Computed values

compound	symmetry	case	method	specific surface energy [J/m^2]
tetragonal AgO (silver monoxide)	#131	(100) facet	r²SCAN	0.66
monoclinic AlCr2Nb3O12	#13	(011) facet	r²SCAN	1.33
orthorhombic RbBiF4	#40	(010) facet	r²SCAN	0.17
Na4AgAlTe4	Pbca	(001) surface	r²SCAN+rVV10	0.35
NaAcS2	R-3m	(0001) surface	r²SCAN+rVV10	0.49
Rh2O3(II)-type indium sesquioxide	-	(211) facet	r²SCAN	1.41
hexagonal CdS (cadmium(II) sulfide)	#194	(10-12) facet	r²SCAN+D4	0.48
rhombohedral TiW3	#166	(02-21) facet	r²SCAN	3.36